Computed values

We ran r2SCAN on interstitial H near the interface of SiO2 on 4H-SiC(1-100) (1.7 Å into the amorphous SiO2 from interface 1, bonded to 1 O at charge +1, bonded to 1 O at charge -1) (remark: one site in one model; its rebonding leaves an atom further out short of a bond; involves a charge that breaks a bond of the interface's own; the H stays a proton, with its electrons on the stack's own atoms; the same calculation in HSE06 missed its lab check) and found that its effective U for charge state 0 is 1.19 eV.
We ran r2SCAN on a Ge vacancy near the interface of SiO2 on relaxed Si0.25Ge0.75(001) (4.7 Å into the Si0.25Ge0.75 from interface 2, at a site bonded to 3 Ge + 1 Si) (remark: one site in one model; a nearby site is lower; a lower state of another sort isn't counted; includes a wider rearrangement of the stack; the carrier is trapped on other atoms nearby; not converged with the cell's size; the same calculation in HSE06 missed its lab check) and found that its effective U for charge state 0 is 0.43 eV.
When gallium interstitial close to the amorphous Al₂O₃/amorphous InGa₃Zn₂O₈ interface (1.8 Å into the amorphous InGa3Zn2O8 from interface 1, bonded to 4 O at charge +3, bonded to 3 O + 1 Zn at charge +1) is calculated with HSE06 (remark: one site in one model; includes a wider rearrangement of the stack; not converged with the cell's size; an unsure charge correction; its depth differs with its charge; this method missed its lab check), the effective U for charge state +2 is -1.18 eV.
When V_O near the GeO₂/Ge(001) interface (2.7 Å into the amorphous GeO2 from interface 1, at a site bonded to 2 Ge) is calculated with r2SCAN (remark: one site in one model; includes a wider rearrangement of the stack; the carrier is trapped on other atoms nearby; its rebonding leaves an atom further out short of a bond; not converged with the cell's size; a charge may be bound only by the small cell; the same calculation in HSE06 missed its lab check), the effective U for charge state -1 is -0.67 eV.